Simulation summary

compound, space group, case, method, remark, E_form [eV]
Hf6FeGe2, "P31m, #157", "neutral N(i) center, 27-atom supercell, elemental reference states", r2SCAN, doubtful, -2.8
KB2SbO6, "R-3, #148", "neutral Li(i) center, 40-atom supercell, elemental reference states", r2SCAN, -, 0.0
Mo2SSeTe2, -, "neutral V(Se) center in a sheet, 36-atom supercell, elemental reference states", PBEsol, -, 2.9
Sn3Ge9Si2, "P1, #1", "neutral V(Ge) center (site 4 of 9), 28-atom supercell, elemental reference states", HSE06, doubtful: it includes the strain energy of another functional's geometry, 2.6
Hf2Te3, "R-3, #148", "neutral V(Hf) center (8-fold site), Te-rich limit, 30-atom supercell", r2SCAN, -, -2.2
Ta4NbV3C4, "P3m1, #156", "neutral Va(Ta) center (site 3 of 4), 48-atom supercell, elemental reference states", PET-OMat-S (machine-learned potential), -, 4.5
thallium iodate, "R3m, #160", "neutral V(I) center, 45-atom supercell, elemental reference states", PBEsol, -, 5.4
Ni2CuAl3, "P21/m, #11", "neutral O(i) center, 24-atom supercell, elemental reference states", AM05, doubtful: it includes the strain energy of another functional's geometry, -0.8
Sc2Au3In, "P-3m1, #164", "neutral In(Sc) center (next to 8 Au, 3 In and 3 Sc), 36-atom supercell, elemental reference states", HSE06, doubtful: it includes the strain energy of another functional's geometry, 1.7
Ti3Ir2NiAl3, "P-62m, #189", "neutral V(Ti) center, 27-atom supercell, elemental reference states", PBEsol, -, 3.4
Pt3Cu2Al3, "P4mm, #99", "neutral Al(Cu) center (next to 8 Al and 4 Pt), 32-atom supercell, elemental reference states", MACE-MPA-0 (machine-learned potential), -, -0.3
Ga5Al3N4P4, Pm, "neutral P vacancy (site 3 of 4), 32-atom cell, from the pure elements", MACE-MPA-0 (machine-learned potential), -, 1.3
Co4InS8, F-43m, "neutral In-on-S antisite (4-fold site), 26-atom cell, from the pure elements", HSE06, doubtful: it includes the strain energy of another functional's geometry, 1.8
ZrPdSb, Pnma, "neutral Pd vacancy, 24-atom cell, from the pure elements", PET-MAD-S 1.6 (machine-learned potential), -, 0.8
Ca3Mg2Ag, "P4/mmm, #123", "neutral Mg(Ag) center, 24-atom supercell, elemental reference states", r2SCAN, -, 0.6
GeSi3, "P3m1, #156", "neutral V(Ge) center (site 2 of 2), Ge-rich limit, 32-atom supercell", PBEsol, -, 3.1